At the r2SCAN+rVV10 level, a gain peak (mostly the symmetric Si-H stretch of SiH2 bonded to C and Si) in the infrared difference spectrum (after less before, reacting groups only, field normal to the surface, 20 cm-1 line width) of the step SiH3CH3(g) → SiH2CH3* + H* (at an adatom and the nearest rest atom (bare Si and bare Si)) on clean Si(111)-2×2 with adatoms (simulation cell of 1.5 nm²) (remark: the product may have lower forms) shows a harmonic wavenumber of 2173 cm-1.

According to DFT (PBEsol), the band of the Si-O stretch of OH bonded to Si (mixed with the motion of the slab's own bonds; the higher in wavenumber of 2 such; one mode per cell) at the reacting site after the step O-H* + Mo(NtBu)2(NMe2)2 → O-Mo(NtBu)2(NMe2)* + HNMe2 on alpha-cristobalite SiO2 (101) surface carrying 4.9 × 10¹⁴ single silanols/cm² (simulation cell of 1.6 nm²) (remark: such values missed their lab check in r2SCAN+rVV10; the product may have lower forms) has a harmonic wavenumber of 938 cm-1.